Nb2PdS5 in C2/m by r²SCAN -> bulk modulus 64 GPa
Sc$_{3}$CoAl in C2/m by r²SCAN -> bulk modulus 73 GPa
Y$_{3}$Ga$_{5}$SiO$_{14}$ in P3 by r²SCAN -> bulk modulus 146 GPa
Sc4Ru2Cu in R-3m by r²SCAN -> bulk modulus 108 GPa